crystal	case	method	remark	ΔE_elec of reaction [eV]	Gibbs reaction energy at 200 °C, all gases at 1 bar each [eV]	Gibbs reaction energy at 300 °C, all gases at 1 bar each [eV]	Gibbs reaction energy at 400 °C, all gases at 1 bar each [eV]
reaction 11/3 Al(CH3CH(CH2)CH3)3(g) + 1/2 [NiCl2]2(g) → NiAl3(s) + 2/3 AlCl3(g) + 11 CH3C(CH2)CH3(g) + 11/2 H2(g)	-	r2SCAN+rVV10//rev-vdW-DF2	this method missed its lab check, putting depositions too far uphill	4.34	-6.14	-7.99	-9.85
reaction 1/2 [CoCl2]2(g) + 3 SiH3CH3(g) → CoSi2(s) + SiCl2(g) + 9/2 H2(g) + 3 CH3(g)	-	rev-vdW-DF2	this method missed its lab check, putting depositions too far uphill	3.93	0.61	0.02	-0.57
reaction Ru(CH2CHCHCH2)(PhEt)(g) + 13 O2(g) → Ru(s) + 12 CO2(g) + 6 H2(g) + 2 H2O(g)	PhEt: ethylbenzene	RPBE//rev-vdW-DF2	this method missed its lab check, putting depositions too far uphill	-51.78	-55.73	-56.40	-57.10
reaction Ir(cod)Cp(g) + 67/4 O2(g) → Ir(s) + 12 CO2(g) + CO(g) + 17/2 H2O(g)	cod: 1,5-cyclooctadiene	RPBE//rev-vdW-DF2	this method missed its lab check, putting depositions too far uphill	-68.32	-70.54	-71.07	-71.62
reaction Ni(tmeda)Cl2(g) + 3/2 [Al(N(CH3)2)3]2(g) → NiAl(s) + 2 Al(N(CH3)2)2Cl(g) + tmeda(g) + 5 CH3NCH2(g) + 5/2 H2(g)	tmeda: tetramethylethylenediamine	rev-vdW-DF2	this method missed its lab check, putting depositions too far uphill	7.16	-0.34	-1.68	-3.02
reaction Ni(acac)2(g) + 3 N2H4(g) → Ni(s) + 6 HCN(g) + 4 CO(g) + 10 H2(g)	acac: acetylacetonate	r2SCAN+rVV10//rev-vdW-DF2	this method missed its lab check, putting depositions too far uphill	15.24	1.60	-0.65	-2.92
the reaction Sc(Me-amd)Cp2(g) + 2 SiHCl3(g) → ScSi(s) + SiCl4(g) + 5/2 CpH(g) + 1/4 C2H2(g) + HCN(g) + 5/4 H2(g) + 1/2 N2(g) + 2 HCl(g)	Me-amd: N,N'-dimethylacetamidinate	r2SCAN+rVV10//rev-vdW-DF2	this method missed its lab check, putting depositions too far uphill	8.21	4.04	3.29	2.55
reaction Ti(C6H6)2(g) + 2 SiH4(g) → TiSi2(s) + C6H6(g) + 3 C2H4(g) + H2(g)	-	RPBE//rev-vdW-DF2	this method missed its lab check, putting depositions too far uphill	-1.74	-2.89	-3.19	-3.49
WOCl₄(g) + 2 Al(CH₃)₃(g) -> W(s) + 2 Al(CH₃)Cl₂(g) + CO(g) + 3 CH₄(g)	-	rev-vdW-DF2	this method missed its lab check, putting depositions too far uphill	-3.00	-4.69	-5.02	-5.35
reaction Zr(CH3)2Cp2(g) + 4 SiH3Cl(g) → ZrSi2(s) + CpH(g) + 2 SiCl2(g) + 7/2 C2H4(g) + 4 H2(g)	-	RPBE//rev-vdW-DF2	this method missed its lab check, putting depositions too far uphill	3.06	-0.57	-1.31	-2.04
reaction 3 NiCp(NO)(g) + AlCl3(g) → Ni3Al(s) + 6 C2H2(g) + 3 CO(g) + 3/2 N2(g) + 3 HCl(g)	-	r2SCAN+rVV10//rev-vdW-DF2	this method missed its lab check, putting depositions too far uphill	11.93	3.76	2.26	0.76
the reaction Co(EtCp)2(g) + 5 CH3OH(g) → Co(s) + 7 C2H4(g) + 5 HCHO(g)	-	optB88-vdW//rev-vdW-DF2	this method missed its lab check, putting depositions too far uphill	7.28	1.84	0.89	-0.06
reaction Cu(acac)2(g) + 5/2 [AlH(CH3)2]2(g) → CuAl(s) + 2 Al(acac)(CH3)2(g) + 2 Al(CH3)3(g) + 5/2 H2(g)	acac: acetylacetonate	RPBE//rev-vdW-DF2	this method missed its lab check, putting depositions too far uphill	-3.72	-5.72	-6.10	-6.49
reaction Rh(acac)(cod)(g) + 22 HCOOH(g) → Rh(s) + 35 CO(g) + 41/2 H2(g) + 11 H2O(g)	acac: acetylacetonate, cod: 1,5-cyclooctadiene	optB88-vdW//rev-vdW-DF2	this method missed its lab check, putting depositions too far uphill	36.85	1.00	-5.17	-11.36
reaction MoH2Cp2(g) + NH3(g) → MoN(s) + 25/6 C2H2(g) + 5/3 CH4(g)	-	r2SCAN+rVV10//rev-vdW-DF2	this method missed its lab check, putting depositions too far uphill	7.10	3.73	3.10	2.46
reaction 5 Mo(N(CH3)2)4(g) + 3 SiH4(g) → Mo5Si3(s) + 16 HN(CH3)2(g) + 4 CH3NCH2(g)	-	r2SCAN+rVV10//rev-vdW-DF2	this method missed its lab check, putting depositions too far uphill	-7.26	-15.43	-17.26	-19.06
the reaction 2 Ni(acac)2(g) + 7/2 [Al(N(CH3)2)3]2(g) + 13/2 H2(g) → Ni2Al3(s) + 4 Al(N(CH3)2)2(acac)(g) + 13 HN(CH3)2(g)	acac: acetylacetonate	r2SCAN+rVV10//rev-vdW-DF2	this method missed its lab check, putting depositions too far uphill	-1.60	-6.41	-7.58	-8.71
the reaction NiCp2(g) + SiCl4(g) + 3 H2(g) → NiSi(s) + 2 CpH(g) + 4 HCl(g)	-	optB88-vdW//rev-vdW-DF2	this method missed its lab check, putting depositions too far uphill	1.30	0.53	0.34	0.16
reaction 45/13 ZrAl3(s) + Al(CH3CH(CH2)CH3)3(g) → 37/13 Al4C3(s) + 45/13 ZrC(s) + 27/2 H2(g)	-	rev-vdW-DF2	this method missed its lab check, putting depositions too far uphill	0.77	-8.76	-10.10	-11.49
reaction 1/3 [CuCl]3(g) + 1/2 HCHO(g) → Cu(s) + 1/2 CO(g) + HCl(g)	-	r2SCAN+rVV10//rev-vdW-DF2	this method missed its lab check, putting depositions too far uphill	-0.11	-0.55	-0.63	-0.71
reaction 151/5 CuAl(s) + Cu(hfac)(cod)(g) → 52/15 Cu9Al4(s) + 2/3 Al2O3(s) + 13/4 Al4C3(s) + 2 AlF3(s) + 13/4 CH4(g)	cod: 1,5-cyclooctadiene, hfac: hexafluoroacetylacetonate	r2SCAN+rVV10//rev-vdW-DF2	this method missed its lab check, putting depositions too far uphill	-30.35	-31.41	-31.51	-31.64
reaction HfCl₄(g) + 3 SiH₃N(CH₃)₂(g) → HfSi(s) + 3 HN(CH₃)₂(g) + 2 SiCl₂(g) + 3 H₂(g)	-	r2SCAN+rVV10//rev-vdW-DF2	this method missed its lab check, putting depositions too far uphill	4.86	2.48	1.98	1.49
deposition of RuAl₂(s) from 2 AlH(CH₃)₂(g) and one RuO₄(g) with release of 4 CO(g) and 7 H₂(g)	-	r2SCAN+rVV10//rev-vdW-DF2	this method missed its lab check, putting depositions too far uphill	-1.09	-6.56	-7.48	-8.40
reaction Pt(MeCp)(CH3)3(g) + 9 H2O(g) → Pt(s) + 9 CO(g) + 17 H2(g)	-	rev-vdW-DF2	this method missed its lab check, putting depositions too far uphill	14.98	1.78	-0.24	-2.29
the reaction 5 Ti(N(CH3)2)4(g) + 3 SiCl4(g) → Ti5Si3(s) + 20 CH3NCH2(g) + 4 H2(g) + 12 HCl(g)	-	rev-vdW-DF2	this method missed its lab check, putting depositions too far uphill	35.76	13.10	9.08	5.03
the reaction Zr(N(CH3)2)4(g) + 7 AlH3(N(CH3)3)(g) → ZrAl3(s) + 4 AlH2(N(CH3)2)(g) + 7 N(CH3)3(g) + 13/2 H2(g)	-	RPBE//rev-vdW-DF2	this method missed its lab check, putting depositions too far uphill	0.08	-6.06	-7.22	-8.40
reaction 2 MoOCl4(g) + 9/2 H2(g) + NH3(g) → Mo2N(s) + 8 HCl(g) + 2 H2O(g)	-	rev-vdW-DF2	this method missed its lab check, putting depositions too far uphill	1.30	-0.48	-0.86	-1.24
conversion of 4 IrF₆ and 10 SiH₄ gas molecules into one formula unit of solid Ir₄Si₅ plus 5 SiF₄, 18 H₂ and 4 HF in the gas phase	-	optB88-vdW//rev-vdW-DF2	this method missed its lab check, putting depositions too far uphill	-55.36	-62.27	-63.65	-65.08
reaction 4 [Al(N(CH3)2)3]2(g) + TaBr5(g) → Al3Ta(s) + 5 Al(N(CH3)2)2Br(g) + 7 HN(CH3)2(g) + 7 CH3NCH2(g)	-	RPBE//rev-vdW-DF2	this method missed its lab check, putting depositions too far uphill	8.80	-4.01	-6.48	-8.93
reaction Ni(EtCp)2(g) + 4 SiH2I2(g) → NiSi2(s) + 2 cyclo[C(CHCH3)CHCHCHCH](g) + 2 SiI4(g) + 5 H2(g)	-	r2SCAN+rVV10//rev-vdW-DF2	this method missed its lab check, putting depositions too far uphill	0.74	-1.67	-2.08	-2.51
the reaction Ti(CH3CH(CH3)O)4(g) + 2 Al(CH3)3(g) → TiAl(s) + Al(CH3CH(CH3)O)(CH3)2(g) + 5/6 CH3CH2CH3(g) + 13/6 CH3CHCH2(g) + 1/3 CH3CCH(g) + 3 CO(g) + 6 H2(g)	-	r2SCAN+rVV10//rev-vdW-DF2	this method missed its lab check, putting depositions too far uphill	11.73	3.76	2.40	1.03
reaction 2 MoCp2Cl2(g) + 10 N2H4(g) → Mo(s) + MoCl4(g) + 20 HCN(g) + 20 H2(g)	-	optB88-vdW//rev-vdW-DF2	this method missed its lab check, putting depositions too far uphill	21.07	-4.82	-9.01	-13.25